DFT results

Compound	System	Functional	Remark	Result
Cl diffusion along the coherent interface of Ir(111) with Ru(0001)	matched at 1:1 surface cells, rotated by 0°, Ru strained by 0.5% and 0.5%	GGA-PBEsol	the same calculation in r2SCAN missed its lab check; an idealized interface	relative energy of substitutional Cl, referenced to the most stable Cl state there 0.00 eV; ΔE(Cl_Ir–V_Ir) vs. the lowest-energy Cl configuration there 0.74 eV
Cl diffusion along the coincidence interface of Ir(111) with two sheets of graphene	lattice-matched at 13:16 surface cells with a 13.9° twist, mismatch strain of -0.5% and -0.5% taken up by graphene	rev-vdW-DF2	the same calculation in r2SCAN missed its lab check; an idealized interface	relative energy of substitutional Cl, referenced to the most stable Cl state there 0.51 eV; ΔE(Cl_Ir–V_Ir) vs. the lowest-energy Cl configuration there 1.19 eV; energy difference between the Cl interstitial or interstitialcy and the most stable state of Cl there 0.00 eV
Cl diffusion along the Σ5 (001) twist grain boundary in bcc Mo	-	RPBE	the same calculation in r2SCAN missed its lab check	relative energy of substitutional Cl, referenced to the most stable Cl state there 0.08 eV; ΔE(Cl_Mo–V_Mo) vs. the lowest-energy Cl configuration there 0.79 eV; energy difference between the Cl interstitial or interstitialcy and the most stable state of Cl there 0.00 eV